PBEsol gives HgZn4S2Te3 [R3m] (remark: without LO-TO splitting) a highest zone-center phonon frequency of 318 cm-1.
PET-MAD-S 1.6 (machine-learned potential) predicts that LaRhIn4Si2 [P4/mmm] (remark: without LO-TO splitting) has a highest zone-center phonon frequency of 473 cm-1.
SevenNet-l3i5 (machine-learned potential) predicts that caesium niobate [P4mm] (remark: without LO-TO splitting) has a highest zone-center phonon frequency of 848 cm-1.
MACE-MPA-0 (machine-learned potential) predicts that Al4NAs2Sb [R3m] (remark: without LO-TO splitting) has a highest zone-center phonon frequency of 674 cm-1.